Calculated properties

1. eta2-AlCu, under uniaxial strain of +2.4% in the [001] direction: LDA largest Cu–ligand distance in the first coordination shell 2.781 Å, mean lateral strain ε_lat -0.562 %
2. Cu2Ag5In3 [Pm, No. 6], under 3 GPa: PBE largest Cu–ligand distance in the first coordination shell 3.054 Å, volume change -4.077 %
3. Cu3Al5 [Pmm2, No. 25], under uniaxial strain of -0.75% in the [001] direction: PBE largest Cu–ligand distance in the first coordination shell 2.867 Å, mean lateral strain ε_lat 0.353 %
4. Cu2AlGaO4 [Imm2, No. 44], -1% (001) biaxial strain: r2SCAN largest Cu–ligand distance in the first coordination shell 1.846 Å, lattice strain Δd/d0 of the (001) planes 0.666 %
5. Ag5CuSn2 [Pmm2, No. 25], -1% (010) biaxial strain: PBE largest Cu–ligand distance in the first coordination shell 3.008 Å, lattice strain Δd/d0 of the (010) planes 1.143 %
6. LaCu4Ni [Cmmm], -3% biaxial strain in the (001) plane: PBEsol largest Cu–ligand distance in the first coordination shell 2.498 Å, lattice strain Δd/d0 of the (001) planes 2.539 %
7. AgCu2Sn [Pm, No. 6], under uniaxial strain of -1.6% in the [010] direction: LDA largest Cu–ligand distance in the first coordination shell 3.144 Å, mean lateral strain ε_lat 0.732 %
8. Sn2Cu5Te7 [C2, No. 5], under uniaxial strain of -3% in the [001] direction: PBEsol largest Cu–ligand distance in the first coordination shell 2.538 Å, mean lateral strain ε_lat 1.148 %
9. CoCu [Pmm2], +1.5% biaxial strain in the (001) plane: PBEsol largest Cu–ligand distance in the first coordination shell 2.552 Å, lattice strain Δd/d0 of the (001) planes -1.177 %
10. Ni2CuSn [Ama2, No. 40], +0.5% (001) biaxial strain: PBEsol largest Cu–ligand distance in the first coordination shell 2.804 Å, lattice strain Δd/d0 of the (001) planes -0.508 %
11. AgCuS [Cmcm, No. 63]: PBE largest Cu–ligand distance in the first coordination shell 2.311 Å